{"compound": "Cl-transfer step from adsorbed AlHCl2 to the Mo(110) surface, AlHCl2* → AlHCl* + Cl*", "method": "harmonic transition-state theory on r²SCAN+rVV10//rev-vdW-DF2", "remark": "the same calculation in rev-vdW-DF2 missed its lab check on barriers; no saddle was found on the path", "log10 of the forward rate constant in s⁻¹ (200 °C)": 13.0, "log10 of the forward rate constant in s⁻¹ (300 °C)": 13.1, "log10 of the forward rate constant in s⁻¹ (400 °C)": 13.1, "log10 of the backward rate constant in s⁻¹ (300 °C, per site at unit coverages)": 6.6, "log10 of the reaction probability per collision from the gas (300 °C)": 0.0}